DFT results

[HSE06+D3(BJ)] tetracyanoethylene in #221: volume = 6.4 Å³/atom
[DFT-PBEsol] Er-Mg-La compound ErMg2La in #225 (remark: doubtful: the run may have ended in a false, metastable or unconverged electronic or spin state): density = 5.122 g/cm³, mean distance to the nearest neighbour = 3.343 Å, lattice constant a = 7.720 Å, mean distance from the Er site to its 8 nearest neighbours = 3.343 Å
[DD-r²SCANH] HgGaAlSe3Te in #1: calculated band gap = 2.13 eV
[DFT (r2SCAN)] RhSbTe in #31: density = 8.430 g/cm³, mean distance to the nearest neighbour = 2.631 Å, lattice constant a = 4.029 Å, lattice constant b = 5.346 Å, lattice constant c = 6.443 Å, mean distance from the Rh site to its 6 nearest neighbours = 2.653 Å; vs observed: RhSbTe (pyrite type): density = 8.96 g/cm³ (298 K, X-ray density)
[LDA+U] BaSrCrSnO6 in #216: density of states within about 0.2 eV of the Fermi level = 0.655 states/eV per atom, spin polarisation near the Fermi level = 83.10 %, largest spin moment on one atom = 2.478 μB
[hybrid DFT (HSE06)] D024 ZrPd3 in #194: density of states within about 0.4 eV of the Fermi level = 0.150 states/eV per atom
[DFT-PBEsol] CuPt2AgAl4 in Pmmm: density = 9.667 g/cm³, mean distance to the nearest neighbour = 2.633 Å, lattice constant a = 3.118 Å, lattice constant b = 5.885 Å, lattice constant c = 6.268 Å, mean distance from the Cu site to its 8 nearest neighbours = 2.632 Å
[TM] lead cadmium sulfide (Pb3Cd2S5) in #166: calculated band gap = 0.98 eV
[SevenNet-0 (machine-learned potential)] La2NP in #129: elastic constant C11 = -74.71 GPa, elastic constant C12 = 261.7 GPa, elastic constant C13 = 49.96 GPa, elastic constant C33 = 137.0 GPa, elastic constant C44 = 1.70 GPa
[DFT (r2SCAN)] ordered ZnS0.5Te0.5 in #122: volume = 23.7 Å³/atom
[hybrid DFT (HSE06)] sodium silver iodide (NaAgI6) in #2: bulk modulus = 5 GPa
[r²SCAN-L] TaVSi2As2 in #99 (remark: doubtful: it includes the strain energy of another functional's geometry): energy of formation = -0.41 eV/atom
[HSEsol] silver tin thallium sulfide (AgSnTlS3) in #63, biaxial ε_∥ = +1.6%, (001) plane: onset of strong absorption (10 per μm) = 2.017 eV, reflectance at 589 nm = 33.71 %, refractive index at 589 nm = 3.675, refractive index at 193 nm = 1.463, extinction coefficient at 193 nm = 1.848
[MACE-MPA-0 (machine-learned potential)] mercury manganese telluride (HgMn6Te7) in #119: volume = 33.6 Å³/atom
[DFT-PBEsol] Ba-Pd-Ga compound BaPd2Ga in #59: volume = 22.9 Å³/atom
[OFR2] W-Ag-Ni compound WAg2Ni2 in #12 (remark: doubtful: it includes the strain energy of another functional's geometry): energy of formation = 0.34 eV/atom